Crystal  System  Functional  Remark  Result
isolated slab with 6 metal-atom layers built from bulk ferroelectric Pca21 ZrO2 in the (010) orientation  polar along c, each face carrying 1 HF per 27 Å² surface cell  one-shot HSE06 on r2SCAN+rVV10 orbitals and geometries  not checked against measurements; sensitive to the arrangement of H; the k-mesh can miss a band edge  electron affinity from the bulk CBM, averaged over both surfaces 3.33 eV
free-standing HfO2 slab (parent phase: antipolar orthorhombic Pbca, orientation: (001), cation layers: 6)  hkl relative to a 10.0 Å × 5.2 Å × 5.0 Å cell, unpassivated  one-shot HSE06 on r2SCAN+rVV10 orbitals and geometries  not checked against measurements; the k-mesh can miss a band edge  electron affinity from the bulk CBM, averaged over both surfaces 2.46 eV
freestanding Hf0.5Zr0.5O2 membrane with (-111) faces and 2 cation layers, derived from the monoclinic P21/c polymorph  Hf and Zr ordered on alternate planes, bare slab with its in-plane cell relaxed, areas taken before relaxation  one-shot HSE06 on r2SCAN+rVV10 orbitals and geometries  not checked against measurements; the k-mesh can miss a band edge  χ (from bulk CBM, face with higher E_vac) 2.52 eV; electron affinity from the bulk CBM at the surface with the lower vacuum level 2.40 eV
a free-standing (101) film of 4 cation layers cut from anatase (I41/amd) TiO2  at +2% biaxial strain, bare  HSE06 on r2SCAN+rVV10 geometries  not checked against measurements; the k-mesh can miss a band edge  electron affinity from the bulk CBM, averaged over both surfaces 4.86 eV
free-standing wz-AlN(11-20) (bulk space group P6_3mc, thickness of 10 cation layers)  in-plane lattice constants optimized, areas taken before relaxation, unpassivated  one-shot HSE06 on r2SCAN+rVV10 orbitals and geometries  not checked against measurements; the k-mesh can miss a band edge  electron affinity from the bulk CBM, averaged over both surfaces 1.20 eV
6-cation-layer free-standing (100) slab of C2/m θ-Al2O3  indexed on a 11.8 × 2.9 × 5.6 Å cell, 2×1 cell, with 1 × (O replaced by 2 F) on each face per 33 Å² cell  r2SCAN+rVV10  not checked against measurements; the k-mesh can miss a band edge  electron affinity from the bulk CBM, averaged over both surfaces 3.84 eV
6-cation-layer free-standing (100) slab of NaCl-type MgO (Fm-3m)  without adsorbed species  HSE06 on r2SCAN+rVV10 geometries  not checked against measurements; the k-mesh can miss a band edge  electron affinity from the bulk CBM, averaged over both surfaces -0.56 eV
freestanding (111)-oriented cubic fluorite CeO2 (Fm-3m) film 6 cation layers thick  without adsorbed species  one-shot HSE06 on r2SCAN+rVV10 orbitals and geometries  not checked against measurements; one-shot gaps come out too wide in this compound; the k-mesh can miss a band edge  electron affinity from the bulk CBM, averaged over both surfaces 2.78 eV
free-standing β-Ga2O3 (001) slab (C2/m phase) with 6 cation layers  indexed on a 12.2 × 3.0 × 5.8 Å cell, 2×1 cell, with 1 × (O added as a peroxide) on each face per 37 Å² cell  r2SCAN+rVV10  not checked against measurements; the k-mesh can miss a band edge  electron affinity from the bulk CBM, averaged over both surfaces 4.96 eV
a free-standing (10-10) film of 6 cation layers cut from wurtzite (P63mc) GaN  2×1 cell, with 2 HF taken up on each face per 33 Å² cell  one-shot HSE06 on r2SCAN+rVV10 orbitals and geometries  not checked against measurements; sensitive to the arrangement of H; the k-mesh can miss a band edge  electron affinity from the bulk CBM, averaged over both surfaces 5.36 eV
unsupported 4-cation-layer slab model of the rutile (P42/mnm) SnO2 (110) surface  +2% in-plane biaxial strain, unpassivated  r2SCAN+rVV10  not checked against measurements; the k-mesh can miss a band edge  electron affinity from the bulk CBM, averaged over both surfaces 6.69 eV